Computed values

compound  case  functional  remark  tr(ε∞)/3
tetragonal (P42/nmc) ZrO2 with Al on 3.12% of the cation sites and Ta on 3.12% of the cation sites  stress-free, one quasi-random Zr30AlTaO64 cell  PBEsol  not checked against measurements  5.54